Calculated properties

crystal, space group, case, theory, result
Mo3S5Te, -, "atomically thin sheet, +1% biaxial strain in its plane", GFN1-xTB (tight binding), "hole mass (harmonic mean over directions) 1.388 m_e; energy relative to the unstrained cell 1.843 meV/atom; mean in-plane stress, positive in tension 0.933 N/m"
InAl3Sb4, Amm2, -1% uniaxial strain along [001], GLLB-SC, hole mass (harmonic mean over directions) 0.168 m_e
indium gallium sulfide In3GaS4, -, atomically thin sheet, PBE+D3, hole mass (harmonic mean over directions) 4.553 m_e
palladium telluride PdTe2, -, "atomically thin sheet, -2% biaxial strain in its plane", GLLB-SC, hole mass (harmonic mean over directions) 0.287 m_e